First-principles data

HSE predicts that ordered MgAu₂Se₁.₅S₂.₅ [#1] has a highest zone-centre vibration of the computed cell of 367.7 cm⁻¹ and an energy of mixing from MgAu2Se4 and MgAu2S4 in the I41/a structure of 4.089 meV/atom.

rev-vdW-DF2 gives CrO [#131] (remark: not the ground state) a volume of 11 Å³/atom.

PET-MAD-S 1.6 (machine-learned potential) gives MgTiF6 [Fm-3m] (remark: without LO-TO splitting) a highest zone-center phonon of 656 cm-1.

GW (G0W0@r2SCAN) predicts that Li₄CuNBrCl [#44] has a calculated band gap of 2.2 eV.

rMS-RPBEl gives ZnSc₄Zr [#123] a volume of 23 Å³/atom.

PET-MAD-S 1.6+D3(BJ) (machine-learned potential) gives CsCN [#59] a formation energy of -0.4 eV/atom. Experiment gives CsCN (Pm-3m) a formation enthalpy of -121 kJ/mol (298.15 K).

GGA-PBEsol gives ordered Mg₀.₅Hg₀.₅Te [#115] a lowest optical phonon at the zone centre (negative if imaginary) of 29.17 cm⁻¹, a mean lattice thermal conductivity at 300 K of 1.562 W/(m K), a lattice thermal conductivity across the c axis at 300 K of 1.703 W/(m K) and a mean lattice thermal conductivity at 300 K with a single isotope of each element of 1.576 W/(m K).

LDA predicts that Na4SrAs2 [R-3m] has a hole mass (harmonic mean over directions) of 0.533 m_e.

LDA (VWN) predicts that TiPdNiAl [#216] has a calculated band gap of 0.0 eV.

SevenNet-0 (machine-learned potential) gives CsLaLuF₇ [#38] a volume of 19 Å³/atom.

HSEsol gives Ti₃Zn₂Ga [#123] a volume of 15 Å³/atom.

r²SCAN gives CaHN [I4mm] (on the lattice of SrHN) (remark: without LO-TO splitting) a highest zone-center phonon of 3296 cm-1.

HSE predicts that Ti₂AlSn [#119] (remark: without LO-TO splitting) has a highest zone-center phonon of 322 cm-1.

r²SCAN predicts that ordered SnS₁.₅Se₀.₅ [#46] has a volume of 25 Å³/atom.

GGA-PBEsol predicts that V₃GaO₈ [#8] (-3.6% uniaxial strain along [010]) has a lowest optical phonon at the zone centre (negative if imaginary) of 123.6 cm⁻¹.

GGA-PBEsol predicts that ordered ZrMoAl₀.₇₅Ga₀.₂₅ [#38] (-2.4% biaxial strain in the (001) plane) has a volume of 17 Å³/atom.

BEEF-vdW gives ordered Sr₁.₅Ca₀.₅N₂H [#1] a density of states within about 0.4 eV of the Fermi level of 0.421 states/eV per atom and an energy of mixing from Sr2N2H and Ca2N2H in the C2/c structure of 5.861 meV/atom.

HSE gives Ba2SSe [R-3m] (on the lattice of Pb2SSe) a calculated band gap of 2.5 eV.

DD-RSH-CAM predicts that diamond (C) (-1.5% uniaxial strain along [110]) has a calculated smallest direct gap of 7.373 eV. In experiments on unstrained C (diamond, Fd-3m), the smallest direct gap is 7.5 eV (approximate).

HSE gives Nb₂MoIr [#225] a density of states within about 0.2 eV of the Fermi level of 0.595 states/eV per atom and a mean Fermi velocity of 4.748 10⁵ m/s.

LDA gives Cu5In [C2/m] (+1.5% biaxial strain in the (001) plane) a density of states within about 0.2 eV of the Fermi level of 0.292 states/eV per atom, an energy relative to the unstrained cell of 5.144 meV/atom and a mean in-plane stress, positive in tension of 4.131 GPa.

MACE-MPA-0 (machine-learned potential) predicts that MoNi₆Zn [#123] has an elastic constant C44 of 118.4 GPa, a Poisson's ratio (Hill average) of 0.289, a longitudinal speed of sound in a polycrystal of 5.901 km/s, a transverse speed of sound in a polycrystal of 3.212 km/s and an elastic Debye temperature of 470.5 K.

MN12-L predicts that ScZrRuFe [F-43m] (-2.25% biaxial strain in the (001) plane) has a density of states within about 0.2 eV of the Fermi level of 0.408 states/eV per atom and a mean Fermi velocity of 6.589 10⁵ m/s.

HSE gives Ge₂Si [#44] a calculated smallest direct gap of 1.676 eV.